* TaPd (P4/nmm), -1.5% biaxial strain parallel to (001): DFT (PBEsol) volume 15.9 Å³/atom